First-principles data

DFT-LDA run on PtSi2 (Fm-3m) finished: formation energy = -0.51 eV per atom